DFT results

MoP [P-6m2], freestanding 0.8-nm-thick (0001)-oriented thin film, 5 atomic layers, both faces Mo-terminated, with 5.5 Cl atoms/nm² adsorbed in an ordered layer on the top face; r2SCAN; DOS at E_F per conductor atom 1.09 states/(eV atom)
Ti [P63/mmc], C atoms randomly occupying interstitial sites, 6.2 per 100 lattice sites; LDA on PBEsol geometries; density of states at the Fermi level 0.85 states/(eV atom)
Pt [Fm-3m], freestanding [100]-oriented nanowire, 1.25 nm in diameter,, 32 atoms per repeat; PBEsol + non-self-consistent spin-orbit coupling; density of states at the Fermi level 1.77 states/(eV atom)
TiN [Fm-3m], vacancies created by randomly removing N atoms, 5.8 per 100 lattice sites, or 12% of the N sites; PBEsol; density of states at the Fermi level 0.42 states/(eV atom)
Al3Li [Pm-3m], disorder due to antisite defects, long-range order parameter 0.74, where 1 is ordered and 0 random; PBEsol; density of states at the Fermi level 0.35 states/(eV atom); per-atom energy increase over the pristine crystal 0.019 eV per atom
RhAl [Pm-3m], Rh randomly substituted for Al, 2.8 per 100 lattice sites, or 6% of the Al sites; PBEsol; density of states at the Fermi level 0.30 states/(eV atom)
TiSi2 [Fddd], free-standing 0.64 nm thick (001) film, with a the shortest axis and c the longest, 3 atomic layers, with 5.1 H atoms/nm² adsorbed in an ordered layer on the top face; RPBE on rescaled r2SCAN geometries; DOS at E_F per conductor atom 0.557 states/(eV atom)
Ag [Fm-3m], free-standing 2.37 nm thick (111) film, 10 atomic layers; PBEsol + non-self-consistent spin-orbit coupling on rescaled r2SCAN geometries; density of states at the Fermi level 0.277 states/(eV atom)
W2N [I41/amd], vacancies created by randomly removing W atoms, 6.2 per 100 lattice sites, or 9% of the W sites; r2SCAN on PBEsol geometries; density of states at the Fermi level 0.39 states/(eV atom)
Ni2Si [Pnma], randomly placed interstitial O atoms, 6.2 per 100 lattice sites; PBEsol; density of states at the Fermi level 0.40 states/(eV atom)
Al [Fm-3m], freestanding 1.13-nm-thick (110)-oriented thin film, 8 atomic layers; RPBE on rescaled r2SCAN geometries; density of states at the Fermi level 0.459 states/(eV atom)
Al5Mo [R-3c], disorder due to antisite defects, long-range order parameter -0.01, where 1 is ordered and 0 random; LDA on PBEsol geometries (remark: a cell changed shape, which a film might not allow); density of states at the Fermi level 0.49 states/(eV atom); per-atom energy increase over the pristine crystal 0.158 eV per atom